First-principles data

crystal, case, method, remark, result
"SiO2(101) (α-cristobalite, 4.9 F/nm²)", "etch step (*O)SiF3 + CF3(g) → *O• + SiF3(CF3)(g) (CF3• breaking the last Si-O back bond, from the Si side; once the site has reacted with 2 HF), supercell cross-section 1.63 nm²", transition-state theory on HSE06-D3(BJ)//r2SCAN+rVV10 with a ωB97M-V cluster correction, r2SCAN+rVV10 missed its lab check on barriers; a lower path may exist; semilocal DFT tends to lower or remove radicals' barriers; the products lie above the transition state, "log10 of the rate of crossing the barrier in s⁻¹ (from the gas at 1 Torr, per free site, 25 °C) -41.8; log10 of the rate of crossing the barrier in s⁻¹ (from the gas at 1 Torr, per free site, 250 °C) -23.1; log10 of the rate of crossing the barrier in s⁻¹ (from the gas at 1 Torr, per free site, 600 °C) -13.0; log10 of the rate constant of crossing the barrier in s⁻¹ (from the adsorbed state, 25 °C) -32.3"
H-passivated GaN(000-1), "reaction NH2(g) + H* → NH3(g) (abstraction by a radical) at a surface N atom, H adatoms at 0.75 per surface atom, 1.05 nm² cell", transition-state theory on r2SCAN+rVV10, this method missed its lab check on barriers, "log10 of the rate of crossing the barrier in s⁻¹ (from the gas at 1 Torr, per free site, 700 °C) 3.8; log10 of the rate of crossing the barrier in s⁻¹ (from the gas at 1 Torr, per free site, 900 °C) 3.8; log10 of the rate of crossing the barrier in s⁻¹ (from the gas at 1 Torr, per free site, 1100 °C) 3.8; log10 of the rate constant of crossing the barrier in s⁻¹ (from the adsorbed state, 700 °C) 10.3; log10 of the rate constant of crossing the barrier in s⁻¹ (from the adsorbed state, 900 °C) 10.6; log10 of the rate constant of crossing the barrier in s⁻¹ (from the adsorbed state, 1100 °C) 10.8"
H:Si(100)-2×1 with both atoms of every dimer singly terminated, "reaction Si-H* + PCl3 → Si-PCl2* + HCl (ligand exchange on a hydrogen-ended surface), slab area 1.18 nm² per cell", transition-state theory on HSE06-D3(BJ)//r2SCAN+rVV10 with a ωB97M-V cluster correction, not checked against measurements; a lower path may exist, "log10 of the rate of crossing the barrier in s⁻¹ (from the gas at 1 Torr, per free site, 100 °C) -25.1; log10 of the rate of crossing the barrier in s⁻¹ (from the gas at 1 Torr, per free site, 200 °C) -19.4; log10 of the rate of crossing the barrier in s⁻¹ (from the gas at 1 Torr, per free site, 300 °C) -15.7; log10 of the rate of crossing the barrier in s⁻¹ (from the gas at 1 Torr, per free site, 400 °C) -13.0; log10 of the rate constant of crossing the barrier in s⁻¹ (from the adsorbed state, 100 °C) -18.6; log10 of the rate constant of crossing the barrier in s⁻¹ (from the adsorbed state, 200 °C) -12.0"
β-ZrF4 (100) surface, "ligand transfer F* + SOCl2 → Cl* + SOFCl, which hands Cl to a top Zr atom (originally bonded to 6 F), 1.54 nm^2 surface supercell", transition-state theory on rev-vdW-DF2//r2SCAN+rVV10, r2SCAN+rVV10 missed its lab check on barriers; a higher saddle may lie on the way; a lower path may exist, "log10 of the rate of crossing the barrier in s⁻¹ (from the gas at 1 Torr, per free site, 150 °C) -3.4; log10 of the rate of crossing the barrier in s⁻¹ (from the gas at 1 Torr, per free site, 250 °C) -2.7; log10 of the rate of crossing the barrier in s⁻¹ (from the gas at 1 Torr, per free site, 350 °C) -2.2; log10 of the rate constant of crossing the barrier in s⁻¹ (from the adsorbed state, 150 °C) 1.1; log10 of the rate constant of crossing the barrier in s⁻¹ (from the adsorbed state, 250 °C) 3.3; log10 of the rate constant of crossing the barrier in s⁻¹ (from the adsorbed state, 350 °C) 4.9"
H-covered Ge(110), "reaction SiH3CH3(g) + H* → SiH2CH3* + H2(g) (exchange with a surface group; the two bonds swap partners) at a surface Ge atom, periodic surface cell, 1.36 nm²", transition-state theory on ωB97M-V//r2SCAN+rVV10 with a CCSD(T) cluster correction, not checked against measurements, "log10 of the rate of crossing the barrier in s⁻¹ (from the gas at 1 Torr, per free site, 300 °C) -18.3; log10 of the rate of crossing the barrier in s⁻¹ (from the gas at 1 Torr, per free site, 400 °C) -15.2; log10 of the rate of crossing the barrier in s⁻¹ (from the gas at 1 Torr, per free site, 500 °C) -12.8; log10 of the rate constant of crossing the barrier in s⁻¹ (from the adsorbed state, 300 °C) -10.2; log10 of the rate constant of crossing the barrier in s⁻¹ (from the adsorbed state, 400 °C) -6.9; log10 of the rate constant of crossing the barrier in s⁻¹ (from the adsorbed state, 500 °C) -4.4"
H-covered InN(0001) with a 2×2 N-adatom reconstruction, "reaction GeH4(g) + H* → GeH3* + H2(g) (exchange with a surface group; the molecule's H atom bonds to the surface group's H atom, and the rest of the molecule stays on the surface) at a surface N adatom, periodic surface cell, 1.30 nm²", transition-state theory on rev-vdW-DF2//r2SCAN+rVV10, not checked against measurements, "log10 of the rate of crossing the barrier in s⁻¹ (from the gas at 1 Torr, per free site, 400 °C) -7.1; log10 of the rate of crossing the barrier in s⁻¹ (from the gas at 1 Torr, per free site, 550 °C) -5.2; log10 of the rate of crossing the barrier in s⁻¹ (from the gas at 1 Torr, per free site, 700 °C) -3.9; log10 of the rate constant of crossing the barrier in s⁻¹ (from the adsorbed state, 400 °C) 0.0; log10 of the rate constant of crossing the barrier in s⁻¹ (from the adsorbed state, 550 °C) 2.1"
clean AlAs(001)-c(4×4)β, "reaction HCl(g) → Cl* + H* (dissociative adsorption) at the two atoms of one dimer (bare As and bare As), mid-block dimer, 1.28 nm² cell", transition-state theory on HSE06-D3(BJ)//r2SCAN+rVV10, r2SCAN+rVV10 missed its lab check on barriers, "log10 of the rate of crossing the barrier in s⁻¹ (from the gas at 1 Torr, per free site, 400 °C) -2.2; log10 of the rate of crossing the barrier in s⁻¹ (from the gas at 1 Torr, per free site, 550 °C) -1.2; log10 of the rate of crossing the barrier in s⁻¹ (from the gas at 1 Torr, per free site, 700 °C) -0.5; log10 of the rate constant of crossing the barrier in s⁻¹ (from the adsorbed state, 400 °C) 4.9; log10 of the rate constant of crossing the barrier in s⁻¹ (from the adsorbed state, 550 °C) 6.1"
clean InP(110), "reaction H2O(g) → OH* + H* (dissociative adsorption; OH goes to the In atom and H to the P atom) at two bonded surface atoms (bare In and bare P), 1.47 nm² cell", transition-state theory on rev-vdW-DF2//r2SCAN+rVV10, r2SCAN+rVV10 missed its lab check on barriers, "log10 of the rate of crossing the barrier in s⁻¹ (from the gas at 1 Torr, per free site, 400 °C) -0.6; log10 of the rate of crossing the barrier in s⁻¹ (from the gas at 1 Torr, per free site, 550 °C) 0.0; log10 of the rate of crossing the barrier in s⁻¹ (from the gas at 1 Torr, per free site, 700 °C) 0.5; log10 of the rate constant of crossing the barrier in s⁻¹ (from the adsorbed state, 400 °C) 3.9; log10 of the rate constant of crossing the barrier in s⁻¹ (from the adsorbed state, 550 °C) 5.5; log10 of the rate constant of crossing the barrier in s⁻¹ (from the adsorbed state, 700 °C) 6.6"
H-covered AlN(000-1), "reaction GeH4(g) + H* → GeH3* + H2(g) (exchange with a surface group; the molecule's Ge atom gives one of its own H atoms to the leaving group, and takes the surface's) at a surface N atom, H on three top atoms in four, 1.00 nm² cell", transition-state theory on RPBE//r2SCAN+rVV10, not checked against measurements; a lower path may exist, "log10 of the rate of crossing the barrier in s⁻¹ (from the gas at 1 Torr, per free site, 1100 °C) -3.6; log10 of the rate of crossing the barrier in s⁻¹ (from the gas at 1 Torr, per free site, 1350 °C) -1.9; log10 of the rate of crossing the barrier in s⁻¹ (from the gas at 1 Torr, per free site, 1600 °C) -0.6"
SnF4(001), "ligand transfer F* + TiCl4 → Cl* + TiFCl3, which hands Cl to a top Sn atom (originally bonded to 6 F; already with 2 Cl in place of as many F), 1.65 nm² cell", transition-state theory on HSE06-D3(BJ)//r2SCAN+rVV10, r2SCAN+rVV10 missed its lab check on barriers; a higher saddle may lie on the way; a lower path may exist, "log10 of the rate of crossing the barrier in s⁻¹ (from the gas at 1 Torr, per free site, 150 °C) -7.0; log10 of the rate of crossing the barrier in s⁻¹ (from the gas at 1 Torr, per free site, 250 °C) -5.8; log10 of the rate of crossing the barrier in s⁻¹ (from the gas at 1 Torr, per free site, 350 °C) -4.9; log10 of the rate constant of crossing the barrier in s⁻¹ (from the adsorbed state, 150 °C) 0.0; log10 of the rate constant of crossing the barrier in s⁻¹ (from the adsorbed state, 250 °C) 2.1; log10 of the rate constant of crossing the barrier in s⁻¹ (from the adsorbed state, 350 °C) 3.6"
"hydroxylated monoclinic HfO2(-111), with 2.3 terminal OH and 2.3 bridging OH per nm²", "reaction O-SiH2(NEt2)* + H2O → O-SiH2(OH)* + HNEt2 (co-reactant's ligand exchange; following O-H* + SiH2(NEt2)2 → O-SiH2(NEt2)* + HNEt2; the grafted Si is bonded to one O of the surface), 1.31 nm² cell", transition-state theory on HSE06-D3(BJ)//r2SCAN+rVV10, r2SCAN+rVV10 missed its lab check on barriers; a higher saddle may lie on the way; the barrier may be largely the molecule's release from another site, "log10 of the rate of crossing the barrier in s⁻¹ (from the gas at 1 Torr, per free site, 300 °C) 3.9; log10 of the rate of crossing the barrier in s⁻¹ (from the gas at 1 Torr, per free site, 400 °C) 3.6; log10 of the rate constant of crossing the barrier in s⁻¹ (from the adsorbed state, 100 °C) -0.8; log10 of the rate constant of crossing the barrier in s⁻¹ (from the adsorbed state, 200 °C) 2.2; log10 of the rate constant of crossing the barrier in s⁻¹ (from the adsorbed state, 300 °C) 4.1; log10 of the rate constant of crossing the barrier in s⁻¹ (from the adsorbed state, 400 °C) 5.5"
diamond (110) face with all other surface sites capped by H atoms, "reaction H(g) + CH3* → CH2* + H2(g) (abstraction by a radical) at a surface C atom, neighbouring C capped by H, 1.07 nm² simulation cell", transition-state theory on ωB97M-V//r2SCAN+rVV10, r2SCAN+rVV10 missed its lab check on barriers, "log10 of the rate of crossing the barrier in s⁻¹ (from the gas at 1 Torr, per free site, 700 °C) 3.4; log10 of the rate of crossing the barrier in s⁻¹ (from the gas at 1 Torr, per free site, 900 °C) 3.7; log10 of the rate of crossing the barrier in s⁻¹ (from the gas at 1 Torr, per free site, 1100 °C) 3.8"